With MACE-MPA-0 (machine-learned potential), we obtain for orthorhombic TaW(010) surface (Cmmm, No. 65) (18.5 Å thick film) a surface energy of 2.78 J/m2.
With PW91, we obtain for the (010) surface of VPtNi (Imm2) (7.3 Å film) (remark: doubtful: it includes the strain energy of another functional's geometry) a surface energy of 2.88 J/m2.